Simulation summary

We ran DFT (r2SCAN) on ordered Cd0.8Zn0.2Te [Imm2, No. 44] (remark: doubtful: it includes the strain energy of another functional's geometry) and found that its E_f is -0.6 eV per atom.